Computed values

compound & space group & case & theory & remark & result \\
\hline
gaseous Ta(O)H2⁺ & - & singlet, cation of: dihydridooxotantalum & ωB97X-D3(BJ) & - & Ta-O distance 1.659 Å; Ta-H distance (center to ligand) 1.733 Å; H-Ta-H angle 101 degrees; H-Ta-O angle 98 degrees \\
elementary step OH* → H* + O* on the Ni-terminated (100) surface of δ-phase Ni₂Si in the b < a < c axis setting & - & - & r2SCAN+rVV10//rev-vdW-DF2 & the same calculation in rev-vdW-DF2 missed its lab check & activation barrier from the adsorbed reactant 1.27 eV \\
gas-phase ion-pair formation e⁻ + TeMe → Te⁻ + CH3⁺ + e⁻ & - & - & B2GP-PLYP-D3(BJ)//ωB97X-D3(BJ) & not checked against measurements & thermochemical threshold energy at 0 K 10.13 eV \\
freestanding Hf₀.₅Zr₀.₅O₂ membrane with (110) faces and 6 cation layers, derived from the tetragonal P42/nmc polymorph & - & indexed with a = 3.6 Å, b = 3.6 Å, c = 5.2 Å, Hf and Zr on alternating planes, each surface with 2 NH in place of O per 26 Å² & r2SCAN on r2SCAN+rVV10 geometries & not checked against measurements; it may have no barrier to the lower form; only metastable & surface energy (mean of both faces, relative to the crystal and free NH3 and H2O at 0 K) 3.05 J/m²; energy relative to the bulk monoclinic (P21/c) phase and free NH3 and H2O at 0 K 945.2 meV per cation; energy change from the bare film (per O replaced by NH, taking up NH3 and giving off H2O, negative if favorable) 0.922 eV \\
Si(CH₃)(CHCH₂)* dissociation into SiCHCH₂* and CH₃* on the Al-terminated θ-CuAl₂(001) surface & - & - & harmonic transition-state theory on RPBE//rev-vdW-DF2 & - & log10 of the forward rate constant in s⁻¹ (200 °C) -1.8; log10 of the forward rate constant in s⁻¹ (300 °C) 0.8; log10 of the forward rate constant in s⁻¹ (400 °C) 2.5; log10 of the backward rate constant in s⁻¹ (300 °C, per site at unit coverages) 4.5 \\
tungsten silicide WSi₂ & I4/mmm & molybdenum impurity atoms dissolved, chemical potentials bounded by the elemental phases or spontaneous vacancy formation, competing compounds not considered & RPBE on r2SCAN geometries & not checked against measurements; may not be converged with the cell's size; this route is in doubt & equilibrium activation energy of diffusion as an interstitial, from its most stable site (W-rich) 9.51 eV; equilibrium activation energy of diffusion as an interstitial, from its most stable site (Si-rich) 10.41 eV \\
rutile TiO2 with 1 C for Ti in 8 formula units & - & stress-free, space group Cm, the ideal rutile cell's axes a ≤ b & GGA-PBEsol & not checked against measurements & lattice constant a 4.623 Å; lattice constant b 4.688 Å; lattice constant c 2.917 Å; volume per formula unit 31.60 Å³; largest deviation of a cell angle from 90° 1.4 degrees \\
C dangling bond (backed by three C, a C on a Si site of the top layer) with added Cl near the interface of SiO2 on the polar faces of 4H-SiC (model 4) & - & 4H-SiC(0001) Si-face/SiO₂, interface no. 1, 1.1 Å on the semiconductor side & HSE06 & one site in one model; the site was built around H, so may be tight; a lower structure may be missing; not checked against measurements & binding energy (positive if bound) relative to a free Cl atom (charge 0 before and after) 2.40 eV; binding energy (positive if bound) relative to a free Cl atom (Fermi level at the VBM of 4H-SiC) 0.92 eV; binding energy (positive if bound) relative to a free Cl atom (Fermi level at mid-gap of 4H-SiC) 2.40 eV; binding energy (positive if bound) relative to a free Cl atom (Fermi level at the CBM of 4H-SiC) 2.40 eV \\
gaseous NiH2 & - & name: nickel dihydride & r2SCAN-D4//ωB97X-D3(BJ) & a ground state's spin is unsure & electronic energy of the singlet relative to the triplet 0.05 eV \\
alpha-Al₂O₃ & R3̄c & vacancy–N complex (Va(Al)–N(O)), charge -3, spin 1/2, about C1 symmetry, nucleus: N with 3 Al at 1.82 to 1.89 Å, part of the defect and with the most spin & r2SCAN on HSE06 geometries & in a test radical the isotropic part was over 25% off the all-electron value & isotropic ¹⁴N hyperfine coupling a 47.6 MHz; axial ¹⁴N hyperfine coupling b (A∥ = a + 2b) 40.3 MHz \\
initially bare Si(100), with buckled dimers (p(2×2)), after adsorbing 3.4 H per nm² & - & 1.18 nm² cell & r2SCAN+rVV10 & this method missed its lab check on level shifts & shift of the vacuum level from the unmodified surface (against the potential deep in the slab) -0.21 eV \\
clean Ge(001)-(2×1) & - & reaction SiH2(g) → SiH2* (addition to dangling bonds; the Si atom bridges the two sites) at the two atoms of one dimer (bare Ge and bare Ge), A = 2.56 nm² per surface cell & r2SCAN+rVV10 & a structure isn't fully relaxed & zero-point correction to the reaction energy (from the separated reactants to the product) 0.15 eV \\
the gas-phase dissociative ionization e⁻ + Ta(NtBu)F3 → Ta(NtBu)F2 + F⁺ + 2 e⁻ & - & - & r2SCAN-D4//ωB97X-D3(BJ) & not checked against measurements & thermochemical threshold energy at 0 K 24.05 eV \\
amorphous In-Ga-Zn oxide (In:Ga:Zn = 3:1:2) & - & H atom (neighbours In at 1.87 Å (which has 4 O), In at 2.10 Å (4 O); nearest O at 2.91 and 2.93 Å) at an O vacancy holding one H (charge +1; as H on metal; the missing O was bonded to 3 In; nearest metals In at 2.1 Å, In at 2.2 Å, In at 2.6 Å, Zn at 3.3 Å and Zn at 3.5 Å) & r²SCAN & such values missed their lab check, which had only other elements; a learned potential made the glass & quadrupole coupling C_Q of ²H 0.050 MHz; field-gradient asymmetry η 0.16 \\
amorphous SiO₂ with 4.1 OH per 100 Å² of surface & - & HfI4 adsorbed on a full inhibitor layer of (dimethylamino)trimethylsilane (bound by SiMe3(NMe2) + H* → SiC3H9* + C2H7N; 2.8 per nm²), less one molecule per cell,, supercell area 1.45 nm², p_gas = 10 Pa & transition-state theory on optB88-vdW//r2SCAN+rVV10 & not checked against measurements; one patch of a glass that a learned potential made; the slab has a lower form; with estimated vibrations & log10 of the equilibrium fractional coverage by the intact molecule, ignoring reactions (250 °C) -6.1 \\
titanium silicide TiSi₂ & Fddd & C54-type structure, setting with b < a < c, [100] tensile loading, remaining stresses relaxed to zero & r²SCAN & - & shortest Ti-Si distance (among the unstrained crystal's neighbours, at the highest stress) 2.58 Å; longest Ti-Si distance (among the unstrained crystal's neighbours, at the highest stress) 3.16 Å; shortest Si-Si distance (among the unstrained crystal's neighbours, at the highest stress) 2.49 Å; longest Si-Si distance (among the unstrained crystal's neighbours, at the highest stress) 2.94 Å \\
the intermediate in the aqueous cleavage of the Al-O bond of Al(OH)2(H2O)-OAl(OH)2(H2O) (a cluster model of Al2O3) by Cl⁻ & - & 3 further explicit waters, etchant at 1 mol/L, a path on which the metal first binds the new group; at this point: with the bond whole and a new group other than water on the metal & B3LYP-D4/C-PCM & - & Al-O distance (bond to the leaving group) 1.795 Å; Al-Cl distance (new bond) 2.185 Å; angle between the new bond and the bond to the leaving group 107 degrees \\
bond scission of adsorbed CHNH₂ that gives CHNH* and H* on ruthenium (0001) & - & - & r2SCAN+rVV10//rev-vdW-DF2 & not checked against measurements & reaction energy (each species adsorbed separately) -0.54 eV \\
non-crystalline In–Ga–Zn oxide with [In]:[Ga]:[Zn] = 1:2:1 & - & H atom (neighbours Zn at 1.71 Å (which has 3 O), Zn at 1.71 Å (3 O); nearest O at 2.83 and 2.86 Å) at an O vacancy holding two H (charge +2; as one H on metal and a hydroxyl; the missing O was bonded to 1 Ga and 3 Zn; nearest metals Zn at 1.8 Å, Zn at 1.9 Å, Zn at 2.1 Å, Ga at 2.4 Å and In at 3.4 Å) & HSE06 on r2SCAN geometries & such values missed their lab check, which had only other elements; a learned potential made the glass & quadrupole coupling C_Q of ²H 0.047 MHz; field-gradient asymmetry η 0.76 \\
4H-SiC & - & F at an interstitial site (Fᵢ), 4H host, defect with charge +1 and Cs point-group symmetry & PBEsol at r2SCAN's lattice & - & bond length F-C (at the defect) 1.484 Å \\
ScNi & Pm-3m & (111) top surface, current along [10-1], single crystal with fully diffuse surfaces & r2SCAN + a Boltzmann size-effect model & not checked against measurements; its bulk resistivity comes from a calculation that missed its lab check & square-wire resistivity at 295 K (5 nm wide) 23.7 μΩ cm; square-wire resistivity at 295 K (10 nm wide) 15.8 μΩ cm; square-wire resistivity at 295 K (20 nm wide) 11.8 μΩ cm \\
gas-phase reaction ZrCl4(OH2) → ZrCl4 + H2O & - & - & PBE0-D3(BJ) & - & Zr-O distance to the leaving ligand in the reactant 2.374 Å; total Wiberg-Mayer bond order to the leaving ligand 0.26; relaxed force constant of the bond that breaks 59 N/m; Bader charge on the leaving ligand in the reactant 0.04 e; electronic dissociation energy to unrelaxed fragments 91 kJ/mol \\
the reaction Al(CH3CH(CH2)CH3)Cl* → Al(CH3CH(CH2)CH3)* + Cl* on Al-terminated γ-TiAl(110) & - & - & harmonic transition-state theory on rev-vdW-DF2 & this method missed its lab check on barriers & log10 of the forward rate constant in s⁻¹ (200 °C) 10.7; log10 of the forward rate constant in s⁻¹ (300 °C) 11.0; log10 of the forward rate constant in s⁻¹ (400 °C) 11.2; log10 of the backward rate constant in s⁻¹ (300 °C, per site at unit coverages) 12.1 \\
clean CoSi₂(111) surface with Si–Co–Si trilayer termination & - & C atom (bonded to 3 F and C) of intact adsorbed CF3COOH, adsorbed at an areal density of 0.91/nm² & RPBE ΔSCF on r2SCAN+rVV10 geometries & its lab check passed, but had no case like this; at best metastable, as a reacted form is lower & core-level C 1s binding energy (from the Fermi level, calibrated to one measured line) 291.67 eV \\
bare bixbyite Sc2O3(111) & - & reaction Sc(acac)2* + Hacac(g) → Sc(acac)3* + H* (on O) at a top Sc atom (originally bonded to 5 O), 1.67 nm² cell & ωB97M-V//r2SCAN+rVV10 & not checked against measurements; a state may be metastable; the last uptake includes an O atom's return to its site & reaction energy of the ligand's uptake -0.95 eV \\
gas-phase reaction LaCl2(NH2) → LaCl2 + NH2 & - & - & a collision-limit estimate on r2SCAN-D4//PBE0-D3(BJ) & not checked against measurements & log10 of an upper bound on the high-pressure rate constant in s⁻¹ (200 °C) -26.4; log10 of an upper bound on the high-pressure rate constant in s⁻¹ (300 °C) -18.8; log10 of an upper bound on the high-pressure rate constant in s⁻¹ (400 °C) -13.4 \\
the reaction Rh(cod)(Cp)* → Rh(cod)* + (Cp)* on Rh(111) precovered with 10.2 H per nm² & - & 1.57 nm² cell, cod: 1,5-cyclooctadiene & rev-vdW-DF2 & this method missed its lab check on clean surfaces' barriers; the clean surface's value is doubtful; the saddle is mainly another motion than the bond's breaking & energy of the transition state less that on the clean surface, both relative to the gas 0.45 eV \\
monoclinic HfO₂ & P2₁/c & H–Ti complex (Hᵢ–Ti(Hf)), charge 0, spin 1/2, about C1 symmetry, nucleus: O with 1 H at 1.80 Å, 2 Hf at 2.05 to 2.11 Å and 1 Ti at 2.09 Å, 2.09 Å from the atom with the most spin & r2SCAN on HSE06 geometries & in a test radical the isotropic part was over 25% off the all-electron value & isotropic ¹⁷O hyperfine coupling a 1.42 MHz; axial ¹⁷O hyperfine coupling b (A∥ = a + 2b) -1.63 MHz \\
one Mo atom on a free-standing trigonal-prismatic (1H) MoSe₂ monolayer missing one Se atom from its upper face & - & - & HSE06+rVV10 on r2SCAN+rVV10 geometries & the same calculation in r2SCAN+rVV10 missed its lab check; the top is a crossing of two electronic states & energy relative to the free atom (at the transition state for passing through) -0.82 eV; energy relative to an adatom on the pristine sheet (at the transition state for passing through) 0.19 eV \\
decomposition of adsorbed CCHC to adsorbed CCC and adsorbed H on silicon-terminated TiSi(210) (indexed with b < c < a) & - & - & rev-vdW-DF2 & not checked against measurements & reaction energy (each species adsorbed separately) 0.56 eV \\
V_O defect in a stack of a-SiO₂ sandwiched between TaN(001) electrodes, with added O at an areal density of 4.0 nm⁻² & - & N = 8.0×10¹³ cm⁻², a-SiO₂ site coordinated to 2 Si, 8.0 Å from the electrode's outermost plane at interface 2 & HSE06 & one site in one model; not checked against measurements & formation energy at the electrode's Fermi level (against O2 molecules) 5.23 eV; energy to move this site's O to the nearer interface (negative if favourable) 1.92 eV \\
Ce-doped tetragonal Hf₀.₂₅Zr₀.₇₅O₂ (P42/nmc) with 3.12% of the cation sites substituted & - & fully relaxed, single Zr₂₄Hf₇CeO₆₄ SQS & r2SCAN+rVV10 & - & effective coordination number of Ce 7.6; mean bond length of Ce 2.290 Å; effective coordination number of Zr 6.7; mean bond length of Zr 2.156 Å; effective coordination number of Hf 6.6; mean bond length of Hf 2.142 Å \\